Computed values

When the etch step *GaF + HCl(g) → *GaF-Cl + H (on 1 N) (HCl splitting its H-Cl bond) on GaN(10-10) with each surface Ga terminated by one F and each surface N by one H (0.99 nm² cell) is calculated with transition-state theory on HSE06-D3(BJ)//r2SCAN+rVV10 (remark: not checked against measurements), the log₁₀ of the barrier-crossing rate (s⁻¹ per free site) from the gas phase at 25 °C and 1 Torr is -33.9, the log₁₀ of the barrier-crossing rate (s⁻¹ per free site) from the gas phase at 250 °C and 1 Torr is -18.4, the log₁₀ of the barrier-crossing rate (s⁻¹ per free site) from the gas phase at 600 °C and 1 Torr is -9.9, the decadic logarithm of the barrier-crossing rate constant in s⁻¹ from the adsorbed state at 25 °C is -32.0, the decadic logarithm of the barrier-crossing rate constant in s⁻¹ from the adsorbed state at 250 °C is -13.4 and the decadic logarithm of the barrier-crossing rate constant in s⁻¹ from the adsorbed state at 600 °C is -3.5.
When randomly distributed substitutional Mo on W sites in W in Im-3m (6.0 per 100 lattice sites) is calculated with r2SCAN on PBEsol geometries, the approximate relative contribution of tungsten to the PDOS at EF is 93 % and the approximate relative contribution of molybdenum to the PDOS at EF is 7 %.